{"compound": "hydroxylated α-cristobalite SiO2(101) (single silanols, 4.9 OH/nm²)", "system": "reaction O-H* + WCl6 → O-WCl5* + HCl (first ligand exchange), 1.63 nm² cell", "method": "transition-state theory on rev-vdW-DF2//r2SCAN+rVV10", "remark": "r2SCAN+rVV10 missed its lab check on barriers; a lower path may exist", "log10 of the rate constant of crossing the barrier in s⁻¹ (from the adsorbed state, 300 °C)": 4.4, "log10 of the rate constant of crossing the barrier in s⁻¹ (from the adsorbed state, 400 °C)": 5.5}